{"formula": "gaseous LaHCl2", "case": "name: dichlorohydridolanthanum", "xc": "binary-encounter-Bethe (BEB) theory on Hartree-Fock orbitals with an ωB97M-V threshold", "remark": "not checked against measurements; Hartree-Fock's electronic state may differ from DFT's", "electron-impact TICS at 70 eV [Å²]": 12.2, "electron-impact TICS at 100 eV [Å²]": 11.5, "electron-impact TICS at 200 eV [Å²]": 8.79, "electron-impact TICS at 500 eV [Å²]": 4.99, "electron-impact TICS at 1000 eV [Å²]": 2.98}
{"formula": "gaseous PMe2(OtBu)", "case": "name: (tert-butoxy)dimethylphosphine", "xc": "binary-encounter-Bethe (BEB) theory on Hartree-Fock orbitals with an ωB97M-V threshold", "remark": "not checked against measurements", "electron-impact TICS at 70 eV [Å²]": 20.9, "electron-impact TICS at 100 eV [Å²]": 20.5, "electron-impact TICS at 200 eV [Å²]": 16.2, "electron-impact TICS at 500 eV [Å²]": 9.52, "electron-impact TICS at 1000 eV [Å²]": 5.77}
{"formula": "gaseous InMe3(NMe3)", "case": "name: trimethyl(trimethylamine)indium", "xc": "binary-encounter-Bethe (BEB) theory on Hartree-Fock orbitals with an ωB97M-V threshold", "remark": "not checked against measurements", "electron-impact TICS at 70 eV [Å²]": 23.8, "electron-impact TICS at 100 eV [Å²]": 23.3, "electron-impact TICS at 200 eV [Å²]": 18.6, "electron-impact TICS at 500 eV [Å²]": 11.1, "electron-impact TICS at 1000 eV [Å²]": 6.74}
{"formula": "gaseous ReCl", "case": "name: rhenium monochloride", "xc": "binary-encounter-Bethe (BEB) theory on Hartree-Fock orbitals with an ωB97M-V threshold", "remark": "not checked against measurements; its ionization threshold is unsure; Hartree-Fock's electronic state may differ from DFT's; a ground state's spin is unsure", "electron-impact TICS at 70 eV [Å²]": 8.41, "electron-impact TICS at 100 eV [Å²]": 8.01, "electron-impact TICS at 200 eV [Å²]": 6.22, "electron-impact TICS at 500 eV [Å²]": 3.62, "electron-impact TICS at 1000 eV [Å²]": 2.19}
{"formula": "gaseous TiOCl", "case": "name: chlorooxotitanium", "xc": "binary-encounter-Bethe (BEB) theory on Hartree-Fock orbitals with an ωB97M-V threshold", "remark": "not checked against measurements; its ionization threshold is unsure; Hartree-Fock's electronic state may differ from DFT's", "electron-impact TICS at 70 eV [Å²]": 8.21, "electron-impact TICS at 100 eV [Å²]": 8.12, "electron-impact TICS at 200 eV [Å²]": 6.64, "electron-impact TICS at 500 eV [Å²]": 4.01, "electron-impact TICS at 1000 eV [Å²]": 2.46}
{"formula": "gaseous ZnMe(iPr)", "case": "name: isopropyl(methyl)zinc", "xc": "binary-encounter-Bethe (BEB) theory on Hartree-Fock orbitals with an ωB97M-V threshold", "remark": "not checked against measurements", "electron-impact TICS at 70 eV [Å²]": 14.2, "electron-impact TICS at 100 eV [Å²]": 13.9, "electron-impact TICS at 200 eV [Å²]": 11.3, "electron-impact TICS at 500 eV [Å²]": 6.88, "electron-impact TICS at 1000 eV [Å²]": 4.28}
{"formula": "gaseous SnMe3(dmae)", "case": "name: (2-dimethylaminoethoxo)trimethyltin", "xc": "binary-encounter-Bethe (BEB) theory on Hartree-Fock orbitals with an ωB97M-V threshold", "remark": "not checked against measurements", "electron-impact TICS at 70 eV [Å²]": 26.4, "electron-impact TICS at 100 eV [Å²]": 25.8, "electron-impact TICS at 200 eV [Å²]": 20.5, "electron-impact TICS at 500 eV [Å²]": 12.0, "electron-impact TICS at 1000 eV [Å²]": 7.29}
{"formula": "gaseous PtBr(CO)2", "case": "name: bromodicarbonylplatinum", "xc": "binary-encounter-Bethe (BEB) theory on Hartree-Fock orbitals with an ωB97M-V threshold", "remark": "not checked against measurements; Hartree-Fock's electronic state may differ from DFT's", "electron-impact TICS at 70 eV [Å²]": 14.0, "electron-impact TICS at 100 eV [Å²]": 13.8, "electron-impact TICS at 200 eV [Å²]": 11.4, "electron-impact TICS at 500 eV [Å²]": 6.89, "electron-impact TICS at 1000 eV [Å²]": 4.23}
{"formula": "gaseous GaCl3(PMe3)", "case": "name: trichloro(trimethylphosphine)gallium", "xc": "binary-encounter-Bethe (BEB) theory on Hartree-Fock orbitals with an ωB97M-V threshold", "remark": "not checked against measurements", "electron-impact TICS at 70 eV [Å²]": 23.1, "electron-impact TICS at 100 eV [Å²]": 22.4, "electron-impact TICS at 200 eV [Å²]": 17.6, "electron-impact TICS at 500 eV [Å²]": 10.4, "electron-impact TICS at 1000 eV [Å²]": 6.33}
{"formula": "gaseous CuCl(NH3)", "case": "name: amminechlorocopper", "xc": "binary-encounter-Bethe (BEB) theory on Hartree-Fock orbitals with an ωB97M-V threshold", "remark": "not checked against measurements; its ionization threshold is unsure; Hartree-Fock's electronic state may differ from DFT's", "electron-impact TICS at 70 eV [Å²]": 9.55, "electron-impact TICS at 100 eV [Å²]": 9.59, "electron-impact TICS at 200 eV [Å²]": 8.24, "electron-impact TICS at 500 eV [Å²]": 5.33, "electron-impact TICS at 1000 eV [Å²]": 3.39}
{"formula": "gaseous SiMe2(OEt)2", "case": "name: diethoxydimethylsilane", "xc": "binary-encounter-Bethe (BEB) theory on Hartree-Fock orbitals with an ωB97M-V threshold", "remark": "not checked against measurements", "electron-impact TICS at 70 eV [Å²]": 21.6, "electron-impact TICS at 100 eV [Å²]": 21.4, "electron-impact TICS at 200 eV [Å²]": 17.3, "electron-impact TICS at 500 eV [Å²]": 10.3, "electron-impact TICS at 1000 eV [Å²]": 6.25}
{"formula": "gaseous Ir(OH)2", "case": "name: dihydroxoiridium", "xc": "binary-encounter-Bethe (BEB) theory on Hartree-Fock orbitals with an ωB97M-V threshold", "remark": "not checked against measurements; Hartree-Fock's electronic state may differ from DFT's; a ground state's spin is unsure; spin-contaminated", "electron-impact TICS at 70 eV [Å²]": 8.77, "electron-impact TICS at 100 eV [Å²]": 8.84, "electron-impact TICS at 200 eV [Å²]": 7.46, "electron-impact TICS at 500 eV [Å²]": 4.62, "electron-impact TICS at 1000 eV [Å²]": 2.86}
{"formula": "gaseous ZnCl(dmae)", "case": "name: chloro(2-dimethylaminoethoxo)zinc", "xc": "binary-encounter-Bethe (BEB) theory on Hartree-Fock orbitals with an ωB97M-V threshold", "remark": "not checked against measurements", "electron-impact TICS at 70 eV [Å²]": 18.6, "electron-impact TICS at 100 eV [Å²]": 18.6, "electron-impact TICS at 200 eV [Å²]": 15.4, "electron-impact TICS at 500 eV [Å²]": 9.52, "electron-impact TICS at 1000 eV [Å²]": 5.93}
{"formula": "gaseous CuCl(CNMe)", "case": "name: chloro(methyl isocyanide)copper", "xc": "binary-encounter-Bethe (BEB) theory on Hartree-Fock orbitals with an ωB97M-V threshold", "remark": "not checked against measurements; its ionization threshold is unsure; Hartree-Fock's electronic state may differ from DFT's", "electron-impact TICS at 70 eV [Å²]": 11.6, "electron-impact TICS at 100 eV [Å²]": 11.7, "electron-impact TICS at 200 eV [Å²]": 10.1, "electron-impact TICS at 500 eV [Å²]": 6.48, "electron-impact TICS at 1000 eV [Å²]": 4.11}
{"formula": "gaseous CuEt", "case": "name: ethylcopper", "xc": "binary-encounter-Bethe (BEB) theory on Hartree-Fock orbitals with an ωB97M-V threshold", "remark": "not checked against measurements; Hartree-Fock's electronic state may differ from DFT's", "electron-impact TICS at 70 eV [Å²]": 8.59, "electron-impact TICS at 100 eV [Å²]": 8.71, "electron-impact TICS at 200 eV [Å²]": 7.60, "electron-impact TICS at 500 eV [Å²]": 4.98, "electron-impact TICS at 1000 eV [Å²]": 3.20}
{"formula": "gaseous CuCl(C2Me2)", "case": "name: (2-butyne)chlorocopper", "xc": "binary-encounter-Bethe (BEB) theory on Hartree-Fock orbitals with an ωB97M-V threshold", "remark": "not checked against measurements; its ionization threshold is unsure; Hartree-Fock's electronic state may differ from DFT's", "electron-impact TICS at 70 eV [Å²]": 14.8, "electron-impact TICS at 100 eV [Å²]": 14.8, "electron-impact TICS at 200 eV [Å²]": 12.4, "electron-impact TICS at 500 eV [Å²]": 7.80, "electron-impact TICS at 1000 eV [Å²]": 4.89}